## As1 Ba1 Cu1 S4 (space group I$\bar{4}$, No. 82)
hybrid DFT (HSE06) results
theoretical electronic band gap: 2.07 eV